DFT results

TiCoNi2 (P4/mmm, no. 123), Al(Co) center, substitution level 1/8 by GGA-PBEsol → substitution energy E_sub -0.8 eV
Rh2Zn (I4/mmm, no. 139), Mg(Zn) center, substitution level 1/9 by GGA-PBEsol → substitution energy E_sub -0.1 eV
Pd9CuBi2 (P4/mmm, no. 123), Pb(Bi) center, substitution level 1/4 by r²SCAN+SOC → substitution energy E_sub -0.2 eV
Ca2Ag4Al5 (Fmmm, no. 69), Cd(Al) center (site 3 of 3), substitution level 1/15 by SG4 (remark: doubtful: it includes the strain energy of another functional's geometry) → substitution energy E_sub 0.1 eV
Cd3Hg3S4Te2 (P3m1), Bi substituting for Te (site 1 of 2), 1 in 6 by DFT-LDA (remark: doubtful: it includes the strain energy of another functional's geometry) → substitution energy E_sub 1.0 eV
TaIrSi (Pnma, no. 62), Nb(Ta) center, substitution level 1/8 by PET-MAD-S 1.6 (machine-learned potential) → substitution energy E_sub -0.2 eV
1T-TiSe2, Pb(Ti) center, substitution level 1/9 by MACE-MPA-0 (machine-learned potential) (remark: doubtful: it includes the strain energy of another functional's geometry) → substitution energy E_sub 3.6 eV
HZn2BO4 (P2_1, no. 4), Fe(Zn) center (site 2 of 2), substitution level 1/8 by r²SCAN+rVV10 (remark: doubtful: it relaxed to a cell whose proportions differ from the given one's by over 8%) → substitution energy E_sub 1.0 eV
Co2AlGe (Fm-3m, no. 225), Ga(Al) center, substitution level 1/8 by r²SCAN → substitution energy E_sub 0.8 eV
Cu2Sb-type MnAlGe, Si(Ge) center, substitution level 1/8 by PET-OMat-S (machine-learned potential) → substitution energy E_sub -0.3 eV
Pd6Sn2Te (P-62m, no. 189), Ag(Pd) center (13-fold site), substitution level 1/18 by GGA-PBEsol → substitution energy E_sub 0.8 eV
CaF2-type CoSi2, Nb(Si) center, substitution level 1/16 by GGA-PBEsol → substitution energy E_sub 0.7 eV
TiAl3-type TaPd3, Ni(Ta) center, substitution level 1/9 by GGA-PBEsol → substitution energy E_sub 2.1 eV
BaZn2AlSn (I4mm), In substituting for Al, 1 in 5 by r²SCAN+SOC (remark: doubtful: it includes the strain energy of another functional's geometry) → substitution energy E_sub -0.3 eV
ordered AlP0.5As0.5 (C222, no. 21), Te(As) center (site 1 of 2), substitution level 1/12 by MACE-MPA-0 (machine-learned potential) → substitution energy E_sub 0.3 eV
TiIrSi (Pnma, no. 62), Au(Ir) center, substitution level 1/8 by PET-OMat-S (machine-learned potential) → substitution energy E_sub 1.5 eV
Sr2In3 (C2/m, no. 12), Pb(In) center (site 1 of 3), substitution level 1/18 by MS-PBEl (remark: doubtful: it includes the strain energy of another functional's geometry) → substitution energy E_sub -0.2 eV
In5Ga2Sn4 (C2/m, no. 12), Ge(Sn) center (8-fold site), substitution level 1/12 by MS-B86bl (remark: doubtful: it includes the strain energy of another functional's geometry) → substitution energy E_sub 0.4 eV
Ba2YbNbO6 (Fm-3m, no. 225), F(O) center, substitution level 1/18 by r²SCAN → substitution energy E_sub 0.4 eV
CuZnAs (Cmc2_1, no. 36), S(As) center, substitution level 1/8 by PET-OMAD-S (machine-learned potential) → substitution energy E_sub -0.3 eV
ordered Cd0.2Zn0.8O (I-4, no. 82), N(O) center (next to 1 Cd and 3 Zn), substitution level 1/15 by r²SCAN+D4 (remark: doubtful: it includes the strain energy of another functional's geometry) → substitution energy E_sub 4.7 eV
hexagonal-diamond Ge, Ni(Ge) center, substitution level 1/48 by HSE (remark: doubtful) → substitution energy E_sub 1.5 eV
SrZn4Si3 (P4/mmm, no. 123), Zr(Sr) center, substitution level 1/4 by r²SCAN+SOC → substitution energy E_sub 2.2 eV
AlB2-type VB2 (P6/mmm, no. 191), Lu(V) center, substitution level 1/8 by HSE → substitution energy E_sub 1.2 eV
Y2IrRh3Ge4 (C222, no. 21), Bi(Ge) center (next to 1 Ge and 4 Rh), substitution level 1/12 by GGA-PBEsol → substitution energy E_sub 2.0 eV
A15 V3Ge, Sb(Ge) center, substitution level 1/8 by DFT-LDA (remark: doubtful: it includes the strain energy of another functional's geometry) → substitution energy E_sub 0.6 eV
ordered Mg0.2Zn0.8 (C2/m, no. 12), Al(Zn) center (site 1 of 2), substitution level 1/24 by DFT-LDA (remark: doubtful: it includes the strain energy of another functional's geometry) → substitution energy E_sub 0.0 eV
LiNbO2 (P63/mmc), Pt substituting for Nb, 1 in 8 by HSE (remark: doubtful: it includes the strain energy of another functional's geometry) → substitution energy E_sub 6.8 eV
AgAlS2 (P3m1, no. 156), Ru(Ag) center, substitution level 1/9 by r²SCAN (remark: doubtful: it includes the strain energy of another functional's geometry) → substitution energy E_sub 2.4 eV
Sr2NbN3 (C2/c, no. 15), Ta(Nb) center, substitution level 1/4 by GGA-PBEsol → substitution energy E_sub -0.3 eV
Y7Ga3N2 (P2/m, no. 10), Si(Ga) center (12-fold site), substitution level 1/6 by r²SCAN+SOC → substitution energy E_sub 0.2 eV
Pb3Sn3S4Se2 (P-1, no. 2), Al(Sn) center (next to 3 S and 3 Se), substitution level 1/9 by TM (remark: doubtful: it includes the strain energy of another functional's geometry) → substitution energy E_sub 0.0 eV